Computed values

compound & system & functional & remark & d_min(Zn–C) [Å] & longest Zn–C bond [Å] & smallest r(Zn–N) to a substrate atom [Å] & longest adsorbate–surface Zn–N bond [Å] & z coordinate relative to the highest non-hydrogen atom of the slab without adsorbate [Å] \\
\hline
bare β-Si3N4 (10-10) surface & Zn atom (bonded to 2 C, and to 2 N of the surface) of intact adsorbed ZnEt2, θ = 0.76 nm⁻² & r²SCAN+rVV10 & at best metastable, as a reacted form is lower & 1.99 & 2.07 & 2.14 & 2.16 & 1.6 \\